DFT results

With LAK, we obtain for SbBN2 (Pmmn) a density of states within about 0.2 eV of the Fermi level of 0.207 states/eV per atom.

Calculations on tetragonal Ge2Si (I4/mmm) with PBE+SOC yield a density of states within about 0.2 eV of the Fermi level of 0.432 states/eV per atom and a mean Fermi velocity of 11.98 10⁵ m/s.

With DFT (PBE), we obtain for Ba2FeVO6 (Pmm2) a density of states within about 0.2 eV of the Fermi level of 0.268 states/eV per atom, a spin polarisation near the Fermi level of -37.46 % and a largest spin moment on one atom of 3.311 μB.

Calculations on TaSnSe4 (P-3m1) (-3% biaxial strain in the (0001) plane) with PBE+D3(BJ) yield a density of states within about 0.2 eV of the Fermi level of 0.294 states/eV per atom, an energy relative to the unstrained cell of 20.79 meV/atom and a mean in-plane stress, positive in tension of -4.962 GPa.

With DFT (PBE), we obtain for tetragonal Ca3Zr3Sn2C2 (P-4m2) (+1% equibiaxial strain in (100)) a density of states within about 0.2 eV of the Fermi level of 0.544 states/eV per atom, an energy relative to the unstrained cell of 2.485 meV/atom and a mean in-plane stress, positive in tension of 1.783 GPa.

With rSCAN, we obtain for orthorhombic chromium monoboride a density of states within about 0.2 eV of the Fermi level of 0.615 states/eV per atom and a mean Fermi velocity of 3.545 10⁵ m/s.

Calculations on Ti3CuAl2 (P2/m) (+1% biaxial strain in the (001) plane) with DFT (PBE) yield a density of states within about 0.2 eV of the Fermi level of 1.014 states/eV per atom, a spin polarisation near the Fermi level of -6.33 %, a largest spin moment on one atom of 0.323 μB, an energy relative to the unstrained cell of 2.089 meV/atom and a mean in-plane stress, positive in tension of 2.183 GPa.

With DFT-LDA, we obtain for B2 RuAl (Pm-3m) (+2% biaxial strain in the (001) plane) a density of states within about 0.2 eV of the Fermi level of 0.803 states/eV per atom and a mean Fermi velocity of 5.473 10⁵ m/s.

With LDA (VWN), we obtain for trigonal NbReSSe3 (P3m1) a density of states within about 0.2 eV of the Fermi level of 0.731 states/eV per atom and a largest spin moment on one atom of 0.000 μB.

With DFT (PBEsol), we obtain for hexagonal Sc6TiTe2 (P-62m) (with the lattice vectors of Sc6NiTe2) a density of states within about 0.2 eV of the Fermi level of 1.167 states/eV per atom, a spin polarisation near the Fermi level of -2.97 % and a largest spin moment on one atom of 0.486 μB.

With DFT (PBE), we obtain for rhombohedral PbCdSnTe4 (R3m) (-3% uniaxial strain parallel to [0001]) a density of states within about 0.2 eV of the Fermi level of 0.546 states/eV per atom.

With revPBE, we obtain for TaNbN2 (P-6m2) (-2% biaxial strain in the (0001) plane) a density of states within about 0.2 eV of the Fermi level of 0.176 states/eV per atom and a mean Fermi velocity of 4.048 10⁵ m/s.

Calculations on BaPbNb2O6 (P4mm) (-1% biaxial strain in the (001) plane) with DFT (PBEsol) yield a density of states within about 0.2 eV of the Fermi level of 0.286 states/eV per atom and a mean in-plane stress, positive in tension of -3.468 GPa.

Calculations on hexagonal close-packed metallic lithium (+2% uniaxial strain parallel to [11-20]) with DFT (PBE) yield a density of states within about 0.2 eV of the Fermi level of 0.493 states/eV per atom, a mean Fermi velocity of 7.617 10⁵ m/s, an energy relative to the unstrained cell of 0.236 meV/atom and a uniaxial stress, positive in tension of 0.101 GPa.

With revPBE, we obtain for rhombohedral HfZrC2 (R-3m) a density of states within about 0.2 eV of the Fermi level of 0.147 states/eV per atom.

With rVV10, we obtain for hexagonal AlCu (P6_3/mmc) a density of states within about 0.2 eV of the Fermi level of 0.395 states/eV per atom and a mean Fermi velocity of 9.778 10⁵ m/s.